Simulation summary

- NaLa2Ir (space group Fm-3m): r²SCAN D_calc 7.98 g/cc, energy relative to competing phases 285 meV per atom, energy of cohesion 4.24 eV atom⁻¹, N(E_F) 0.75 per eV per atom
- Nb₅C₃Te₄ (space group P3̄m1): GGA-PBE D_calc 7.27 g/cc, energy relative to competing phases 44 meV per atom, energy of cohesion 6.17 eV atom⁻¹, N(E_F) 0.29 per eV per atom
- Sr₂Mn₃O₈ (space group C2/m): r2SCAN+U D_calc 4.77 g/cc, energy relative to competing phases 9 meV per atom
- NaTlBr2 (space group I41/amd): r2SCAN+rVV10 D_calc 5.09 g/cc, energy relative to competing phases 52 meV per atom, energy of cohesion 2.94 eV atom⁻¹
- Tl₃CrS₄ (space group I4̄3m): r2SCAN+rVV10 D_calc 6.41 g/cc, energy relative to competing phases 67 meV per atom, energy of cohesion 3.41 eV atom⁻¹, N(E_F) 0.18 per eV per atom
- NaLaRu₂O₆ (space group R32): r²SCAN D_calc 6.54 g/cc, energy of cohesion 5.40 eV atom⁻¹, N(E_F) 0.296 per eV per atom
- KMn(SeO₃)₂ (space group P1̄): r2SCAN+U D_calc 3.69 g/cc
- Na2GeN2 (space group C2/c): r2SCAN+rVV10 D_calc 3.58 g/cc, energy of cohesion 3.48 eV atom⁻¹
- MgPdAu (space group Pnma): r²SCAN D_calc 11.18 g/cc, energy of cohesion 3.65 eV atom⁻¹, N(E_F) 0.31 per eV per atom
- NbSeI₃ (space group C2/c): r2SCAN+D4 D_calc 5.28 g/cc, energy relative to competing phases 2 meV per atom
- LiGeTaO5 (space group C2/c): r²SCAN D_calc 5.64 g/cc, energy relative to competing phases 8 meV per atom, energy of cohesion 5.97 eV atom⁻¹
- LuAcCl₆ (space group P3): r2SCAN+rVV10 D_calc 4.78 g/cc, energy relative to competing phases 79 meV per atom, energy of cohesion 4.75 eV atom⁻¹
- Na₂CaSe₂ (space group P3̄m1): r2SCAN+rVV10 D_calc 3.21 g/cc, energy relative to competing phases 48 meV per atom, energy of cohesion 3.61 eV atom⁻¹
- TiFeAs (space group P4/nmm): GGA-PBEsol D_calc 7.36 g/cc, N(E_F) 0.93 per eV per atom
- Fe₅V₃O₁₂ (space group C2): r2SCAN+U D_calc 4.74 g/cc
- CoRuBr₆ (space group C2): r2SCAN+U D_calc 4.60 g/cc, energy relative to competing phases -11 meV per atom
- La6NiZnSn (space group Immm): r²SCAN D_calc 6.46 g/cc, energy relative to competing phases 53 meV per atom, energy of cohesion 4.01 eV atom⁻¹, N(E_F) 1.17 per eV per atom
- Gd₆MnSn₂ (space group P6̄2m): GGA-PBE D_calc 7.92 g/cc, energy relative to competing phases 14 meV per atom, energy of cohesion 4.01 eV atom⁻¹, N(E_F) 0.87 per eV per atom
- CaFeOSe (space group Pnma): r²SCAN D_calc 4.22 g/cc, energy relative to competing phases 45 meV per atom, energy of cohesion 4.86 eV atom⁻¹
- Ba2Fe2O5 (space group Pmma): r2SCAN+U D_calc 5.83 g/cc
- Rb2FeO3 (space group Cmcm): r2SCAN+U D_calc 4.50 g/cc
- Ta2WOsGe2 (space group C2): r²SCAN D_calc 15.48 g/cc, energy of cohesion 6.81 eV atom⁻¹, N(E_F) 0.49 per eV per atom
- SrIr₂Cu₃ (space group Cmmm): r²SCAN D_calc 11.19 g/cc, energy of cohesion 4.76 eV atom⁻¹, N(E_F) 0.44 per eV per atom
- CuAlTeSe (space group Pnma): GGA-PBE D_calc 4.37 g/cc, energy relative to competing phases 53 meV per atom, energy of cohesion 3.43 eV atom⁻¹